[rev-vdW-DF2] adsorbed cyclic CH2CH2CH2CH2CH2 on the Si-terminated RhSi(011) surface (MnP structure type, lattice parameters b < a < c): largest C-C bond length inside the adsorbate = 1.55 Å
[rev-vdW-DF2] NiCp(NO) adsorbed on Ni/Si-terminated NiSi(010) (axes b < a < c): largest C-C bond length inside the adsorbate = 1.44 Å, intra-adsorbate Ni–N bond length = 1.92 Å, intra-adsorbate N–O bond length = 1.51 Å
[rev-vdW-DF2] Ti(cyclo[CCHCHCHCH])(N(CH3)2)3 adsorbed on Al-terminated γ-TiAl(110): largest C-C bond length inside the adsorbate = 1.48 Å
[rev-vdW-DF2] SiH2OC(CH3)(CHC(CH3)(O)) on the Co/Si-terminated CoSi(100) surface: largest C-C bond length inside the adsorbate = 1.52 Å, intra-adsorbate C–O bond length = 1.43 Å, intra-adsorbate O–Si bond length = 1.67 Å, maximum Si–H bond distance in the adsorbate = 1.81 Å
[rev-vdW-DF2] Al(N(CH3)2)Cp adsorbed on Al/Rh-terminated RhAl(110): largest C-C bond length inside the adsorbate = 1.45 Å
[rev-vdW-DF2] Ti(HN(CH3)2)Cp(NH) adsorbed on N/Ti-terminated TiN(100): largest C-C bond length inside the adsorbate = 1.43 Å
[rev-vdW-DF2] CH3CH2CH2CH3 adsorbed on Mo/Si-terminated tetragonal MoSi2(110): largest C-C bond length inside the adsorbate = 1.53 Å
[rev-vdW-DF2] Rh(hfac)(CO) adsorbed on Rh(111), hfac: hexafluoroacetylacetonate: largest C-C bond length inside the adsorbate = 1.55 Å, maximum C–F bond distance in the adsorbate = 1.36 Å
[rev-vdW-DF2] SiH3N(C(CH3)(NCH(CH3)2))(CH(CH3)2) adsorbed on Co/Si-terminated CoSi2(110) (remark: some starts fell apart, so it may be short-lived): largest C-C bond length inside the adsorbate = 1.53 Å, maximum C–N bond distance in the adsorbate = 1.49 Å, intra-adsorbate C–H bond length = 1.16 Å, intra-adsorbate N–Si bond length = 1.76 Å, maximum Si–H bond distance in the adsorbate = 1.50 Å
[rev-vdW-DF2] Hacac adsorbed on Cu(111), Hacac: acetylacetone (enol): largest C-C bond length inside the adsorbate = 1.50 Å, maximum C–O bond distance in the adsorbate = 1.32 Å
[rev-vdW-DF2] cyclic adsorbate cyclo[CH2CH2CH2CH2CH2] on an Ir(211) slab: largest C-C bond length inside the adsorbate = 1.55 Å, intra-adsorbate C–H bond length = 1.15 Å
[rev-vdW-DF2] TaCp(CO)2 adsorbed on Si-terminated TaSi2(10-12) (remark: the surface itself rearranges): largest C-C bond length inside the adsorbate = 1.43 Å, maximum C–O bond distance in the adsorbate = 1.33 Å